Fe3Pd13 (Amm2)
functional: r²SCAN
elastic constant (C44): 88.1 GPa
elastic constant (C55): 77.4 GPa
elastic constant (C66): 96.2 GPa

Ba3Cu2Ge4 (C2/m)
functional: r²SCAN
elastic constant (C11): 85.8 GPa
elastic constant (C12): 30.8 GPa
elastic constant (C13): 30.6 GPa
elastic constant (C22): 92.0 GPa
elastic constant (C23): 33.3 GPa
elastic constant (C33): 89.9 GPa

Ba3TeO6 (P2_1/c)
functional: r²SCAN
elastic constant (C44): 25.8 GPa
elastic constant (C55): 25.7 GPa
elastic constant (C66): 55.1 GPa
elastic constant (C15): -6.3 GPa
elastic constant (C25): 11.7 GPa
elastic constant (C35): -8.2 GPa

BaAgCr2O8 (P-1)
functional: r²SCAN
elastic constant (C45): 2.1 GPa
elastic constant (C46): 2.9 GPa
elastic constant (C56): 8.0 GPa

MgSn2F6 (P2_1/c)
functional: r²SCAN
elastic constant (C11): 36.5 GPa
elastic constant (C12): 6.5 GPa
elastic constant (C13): 3.1 GPa
elastic constant (C22): 18.2 GPa
elastic constant (C23): 6.8 GPa
elastic constant (C33): 12.6 GPa

LaScZn2Al2 (P-3m1)
functional: r²SCAN
elastic constant (C11): 164 GPa
elastic constant (C12): 35.9 GPa
elastic constant (C13): 40.8 GPa
elastic constant (C33): 115 GPa
elastic constant (C44): 57.3 GPa
elastic constant (C14): 3.5 GPa

Ba3HfTa4O15 (Pc)
functional: r²SCAN
elastic constant (C46): -1.0 GPa

MnNbVO6 (Cm)
functional: r²SCAN+U
elastic constant (C11): 175 GPa
elastic constant (C12): 85.9 GPa
elastic constant (C13): 70.6 GPa
elastic constant (C22): 254 GPa
elastic constant (C23): 73.2 GPa
elastic constant (C33): 131 GPa

In2V2O7 (Cm)
functional: r²SCAN+U
elastic constant (C46): 7.2 GPa

Ni4Pt3 (I4/mmm)
functional: r²SCAN
elastic constant (C11): 376 GPa
elastic constant (C12): 157 GPa
elastic constant (C13): 197 GPa
elastic constant (C33): 269 GPa
elastic constant (C44): 130 GPa
elastic constant (C66): 91.5 GPa

Ti3NiIr2Ga2Al (Amm2)
functional: r²SCAN
elastic constant (C44): 87.4 GPa
elastic constant (C55): 106 GPa
elastic constant (C66): 106 GPa

MnAs2Se4 (C2/m)
functional: r²SCAN+rVV10
elastic constant (C11): 58.8 GPa
elastic constant (C12): 33.2 GPa
elastic constant (C13): 7.9 GPa
elastic constant (C22): 97.0 GPa
elastic constant (C23): 13.6 GPa
elastic constant (C33): 35.2 GPa